First-principles data

Within r2SCAN+U, monoclinic BiCuTeO$_{6}$ (space group P2/c, monoclinic) is found to have an energy of formation of -0.95 eV/atom.
Within r2SCAN+U, Ac4Ti4O11 (space group Pm) is found to have an energy of formation of -3.41 eV/atom.
Within r2SCAN meta-GGA, tetragonal RbBa$_{2}$Bi$_{2}$O$_{7}$ (rubidium barium bismuth oxide) (space group I4mm, tetragonal) is found to have an energy of formation of -1.89 eV/atom.
hexagonal Hf$_{3}$Ti$_{3}$CoTe$_{2}$ (hafnium titanium cobalt telluride) (space group P$\bar{6}$2m, hexagonal) was studied in r2SCAN meta-GGA, where its energy of formation equals -0.43 eV/atom.
Within r2SCAN meta-GGA, Ba2Ni3Si5 (space group Ibam) is found to have an energy of formation of -0.43 eV/atom.
monoclinic Tl$_{2}$(SeH)Cl (space group P2$_{1}$/m, monoclinic) was studied in r2SCAN+rVV10, where its energy of formation equals -0.60 eV/atom.
hexagonal intermetallic Sc$_{6}$FeAl$_{2}$ (space group P$\bar{6}$2m, hexagonal) was studied in r2SCAN meta-GGA, where its energy of formation equals -0.21 eV/atom.
Within r2SCAN meta-GGA, tetragonal intermetallic ZrRuIn$_{5}$ (space group P4/mmm, tetragonal) is found to have an energy of formation of -0.26 eV/atom.